First-principles data

Formula, Symmetry, Functional, Remark, ΔEf [eV atom⁻¹]
CaScB₄, P6/mmm, DFT-r2SCAN, -, -0.57
ZnGaAlO₄, Imma, MACE-MPA-0 (machine-learned potential), -, -2.35
Ba₂ScO₄, I4/mmm, DFT-PBEsol, -, -2.84
ZnTeMoO₆, P2₁2₁2, r²SCAN+rVV10, -, -1.71
ZrSe2I2, C2/m, r²SCAN+SOC, doubtful: it includes the strain energy of another functional's geometry, -1.13
Fe3CoRh4As8, Cm, DFT-r2SCAN, -, -0.26
CaTi₂N₃, Immm, PET-OMat-S (machine-learned potential), -, -1.54
BeAg₂SnTe₂S₂, C2, DFT-r2SCAN, -, -0.37
Pd6HfGe4, P-6m2, PET-OMat-S (machine-learned potential), -, -0.54
Ti₂TaZn, P4/mmm, DFT-PBEsol, -, -0.08
Si3C, P-6m2, DFT-HSE06, doubtful: it includes the strain energy of another functional's geometry, 0.45
La₂Zn₂CdGa₂, C2/m, BEEF-vdW, doubtful: it includes the strain energy of another functional's geometry, -0.46
Y₃GaS₆, Cmc2₁, DFT-r2SCAN, -, -2.04
ScBi₃S₆, P2₁/m, optPBE-vdW, doubtful: it includes the strain energy of another functional's geometry, -0.81
Sc₂NbB₆, P6/mmm, BLYP, -, -0.83
SrCaPt2Al6, Amm2, BLYP, -, -0.88